## low-density a-InGaZnO4 (ρ = 4.75 g/cm³), Ga atom (neighbours O at 1.84, 1.85 and 1.86 Å; H at 1.59 Å; nearest metal Zn at 2.88 Å; 1.59 Å from the defect) at an O vacancy holding one H (charge -1; as H on metal; the missing O was bonded to 1 In and 2 Ga; nearest metals Ga at 1.6 Å, Ga at 1.8 Å, In at 2.3 Å, Zn at 3.2 Å and Zn at 3.2 Å)
HSE06 on r2SCAN geometries results
remark: such values missed their lab check; a learned potential made the glass; metals trap two of the electrons, and in HSE06 such forms are almost never as stable as charge +1
quadrupole coupling C_Q of ⁷¹Ga: 13.2 MHz
field-gradient asymmetry η: 0.23